First-principles data

* diffusion of the Al self-interstitial along the Σ3 (112)[1-10] symmetric tilt grain boundary in CsCl-type IrAl: RPBE (remark: not checked against measurements) segregation energy from the same defect in bulk IrAl (negative if bound) -2.91 eV